Computed values

C6H4N2O7U (P212121) was studied in r2SCAN+rVV10, where its average partial charge on uranium by Bader partitioning equals 3.10 e, its average partial charge on carbon by Bader partitioning equals 0.99 e, its average partial charge on oxygen by Bader partitioning equals -1.15 e, its average partial charge on nitrogen by Bader partitioning equals -1.29 e and its average partial charge on hydrogen by Bader partitioning equals 0.40 e.

BiTaW2O10 (Amm2) was studied in r2SCAN, where its average partial charge on bismuth by Bader partitioning equals 1.97 e, its average partial charge on tantalum by Bader partitioning equals 3.08 e, its average partial charge on tungsten by Bader partitioning equals 3.17 e and its average partial charge on oxygen by Bader partitioning equals -1.14 e.

trigonal La3Pd8Sr (P3m1) was studied in r2SCAN, where its average partial charge on strontium by Bader partitioning equals 1.28 e, its average partial charge on lanthanum by Bader partitioning equals 1.41 e and its average partial charge on palladium by Bader partitioning equals -0.69 e.

trigonal C8H2I3NO4Pb (P3_1) was studied in r2SCAN+rVV10, where its average partial charge on lead by Bader partitioning equals 1.48 e, its average partial charge on carbon by Bader partitioning equals 0.44 e, its average partial charge on oxygen by Bader partitioning equals -1.26 e, its average partial charge on nitrogen by Bader partitioning equals -1.25 e, its average partial charge on hydrogen by Bader partitioning equals 0.44 e and its average partial charge on iodine by Bader partitioning equals 0.14 e.

Within r2SCAN+rVV10, cubic Cl8Na6Sn (Fm-3m) is found to have an average partial charge on sodium by Bader partitioning of 0.88 e, an average partial charge on tin by Bader partitioning of 1.28 e and an average partial charge on chlorine by Bader partitioning of -0.82 e.

Within r2SCAN, tetragonal Al3C4Y5 (P4/mbm) is found to have an average partial charge on yttrium by Bader partitioning of 1.69 e, an average partial charge on aluminum by Bader partitioning of 0.65 e and an average partial charge on carbon by Bader partitioning of -2.60 e.

triclinic I10IrY6 (P-1) was studied in r2SCAN+rVV10, where its average partial charge on yttrium by Bader partitioning equals 1.76 e, its average partial charge on iridium by Bader partitioning equals -3.30 e and its average partial charge on iodine by Bader partitioning equals -0.73 e.

Within r2SCAN+rVV10, trigonal BiS2Sc (P3m1) is found to have an average partial charge on bismuth by Bader partitioning of 0.54 e, an average partial charge on scandium by Bader partitioning of 1.85 e and an average partial charge on sulfur by Bader partitioning of -1.19 e.

CaPtAuAl2 (P4/nmm) was studied in r2SCAN, where its average partial charge on calcium by Bader partitioning equals 1.45 e, its average partial charge on platinum by Bader partitioning equals -3.26 e, its average partial charge on gold by Bader partitioning equals -1.73 e and its average partial charge on aluminum by Bader partitioning equals 1.77 e.

Ba4VN4 (P-1) was studied in r2SCAN, where its average partial charge on barium by Bader partitioning equals 1.19 e, its average partial charge on vanadium by Bader partitioning equals 1.85 e and its average partial charge on nitrogen by Bader partitioning equals -1.66 e.

Within r2SCAN+U, rhombohedral MnO2Te (R-3m) is found to have an average partial charge on manganese by Bader partitioning of 1.62 e, an average partial charge on tellurium by Bader partitioning of 0.96 e and an average partial charge on oxygen by Bader partitioning of -1.29 e.

Within r2SCAN, orthorhombic AlY2Zn5 (Cmcm) is found to have an average partial charge on yttrium by Bader partitioning of 1.63 e, an average partial charge on zinc by Bader partitioning of -0.66 e and an average partial charge on aluminum by Bader partitioning of 0.02 e.

Within r2SCAN, monoclinic Co2HfSb2Zr (Pm) is found to have an average partial charge on hafnium by Bader partitioning of 1.56 e, an average partial charge on zirconium by Bader partitioning of 1.51 e, an average partial charge on cobalt by Bader partitioning of -0.95 e and an average partial charge on antimony by Bader partitioning of -0.59 e.

Within r2SCAN+rVV10, triclinic C7H17Cl2F3N2O4Pt (P-1) is found to have an average partial charge on nitrogen by Bader partitioning of -1.03 e, an average partial charge on hydrogen by Bader partitioning of 0.19 e, an average partial charge on platinum by Bader partitioning of 1.34 e, an average partial charge on carbon by Bader partitioning of 0.75 e, an average partial charge on oxygen by Bader partitioning of -1.17 e and an average partial charge on chlorine by Bader partitioning of -0.49 e.

Within r2SCAN, Sr2Pd4GaAs3 (P-4m2) is found to have an average partial charge on strontium by Bader partitioning of 1.42 e, an average partial charge on palladium by Bader partitioning of -0.48 e, an average partial charge on gallium by Bader partitioning of 0.32 e and an average partial charge on arsenic by Bader partitioning of -0.41 e.

cubic CaInMgSr (F-43m) was studied in r2SCAN, where its average partial charge on strontium by Bader partitioning equals 1.20 e, its average partial charge on calcium by Bader partitioning equals 1.28 e, its average partial charge on magnesium by Bader partitioning equals -0.48 e and its average partial charge on indium by Bader partitioning equals -2.00 e.

monoclinic MgNiY (C2/m) was studied in r2SCAN, where its average partial charge on yttrium by Bader partitioning equals 1.44 e, its average partial charge on magnesium by Bader partitioning equals 0.97 e and its average partial charge on nickel by Bader partitioning equals -2.36 e.

Within r2SCAN+rVV10, monoclinic I6InK5 (C2/m) is found to have an average partial charge on potassium by Bader partitioning of 0.83 e, an average partial charge on indium by Bader partitioning of 0.64 e and an average partial charge on iodine by Bader partitioning of -0.79 e.

Within r2SCAN+rVV10, RbAgPbCl4 (P21/m) is found to have an average partial charge on rubidium by Bader partitioning of 0.88 e, an average partial charge on silver by Bader partitioning of 0.52 e, an average partial charge on lead by Bader partitioning of 1.31 e and an average partial charge on chlorine by Bader partitioning of -0.68 e.

Within r2SCAN, monoclinic La4RhSn (C2/c) is found to have an average partial charge on lanthanum by Bader partitioning of 0.96 e, an average partial charge on rhodium by Bader partitioning of -2.08 e and an average partial charge on tin by Bader partitioning of -1.75 e.

Er5Pt4 (Pnma) was studied in r2SCAN, where its average partial charge on erbium by Bader partitioning equals 1.60 e and its average partial charge on platinum by Bader partitioning equals -2.00 e.

Within r2SCAN, Sr2CaGe2 (P4/mbm) is found to have an average partial charge on strontium by Bader partitioning of 1.28 e, an average partial charge on calcium by Bader partitioning of 1.15 e and an average partial charge on germanium by Bader partitioning of -1.73 e.

Within r2SCAN+rVV10, hexagonal BaLiSb (P6_3/mmc) is found to have an average partial charge on lithium by Bader partitioning of 0.86 e, an average partial charge on barium by Bader partitioning of 1.29 e and an average partial charge on antimony by Bader partitioning of -2.14 e.

trigonal AlCr7Ta3V (P3m1) was studied in r2SCAN, where its average partial charge on tantalum by Bader partitioning equals 0.63 e, its average partial charge on vanadium by Bader partitioning equals 0.27 e, its average partial charge on chromium by Bader partitioning equals -0.43 e and its average partial charge on aluminum by Bader partitioning equals 0.87 e.